Simulation summary

| crystal | symmetry | system | method | result |
|---|---|---|---|---|
| Be23Si5N22 | Pmm2 | - | HSE06 | calculated smallest valence-to-conduction band separation at the same k-point 4.13 eV |
| SrZnGa2S5 | Cm | - | r2SCAN | calculated band gap 2.66 eV |
| LiBr | F-43m | (110) surface | r2SCAN | IP 7.50 eV |
| PtMoS₄ | P6₃/mmc | - | r2SCAN+rVV10 | V/N 19.0 Å³/atom |